AlZn$_2$ (Cmmm, no. 65)
functional: HISS
calculated band-gap energy: 0.00 eV

Bi$_3$Sr$_6$IBr$_2$ (C2/m, no. 12)
functional: vdW-DF-cx
calculated band-gap energy: 0.76 eV

Zn$_3$BeS$_4$ (R3m, no. 160)
functional: ωB97X
remark: doubtful: differences from other cells or methods may come from unequal k-meshes, smearings or other settings
calculated band-gap energy: 9.07 eV

NiHf$_5$ (P4/mmm, no. 123)
functional: HSE06
calculated band-gap energy: 0.00 eV

In3N2As (P63mc)
functional: GGA-PBEsol
calculated band-gap energy: 0.00 eV

VSe (Pnma)
functional: HSE06
calculated band-gap energy: 0.00 eV

TbCsS$_2$ (P6$_3$/mmc, no. 194)
functional: LDA
calculated band-gap energy: 0.00 eV

CdNa$_2$Se$_2$ (P3m1, no. 156), lattice parameters set to Na$_2$CdS$_2$ values
functional: DD-RSH-CAM
calculated band-gap energy: 2.08 eV

Au3GeBi2 (I4/mmm)
functional: HSE06
calculated band-gap energy: 0.00 eV

ZnCuZr$_4$ (P4/mmm, no. 123), lattice parameters set to Ti$_4$CuZn values
functional: r2SCAN+SOC
calculated band-gap energy: 0.00 eV

orthorhombic ZrSrO$_3$ (Pnma, no. 62), (001)-plane biaxial strain: +2%, cell clamped out of plane
functional: evGW0@r2SCAN
calculated band-gap energy: 5.46 eV

marcasite-type OsN$_2$
functional: PBEsol+SOC
calculated band-gap energy: 0.00 eV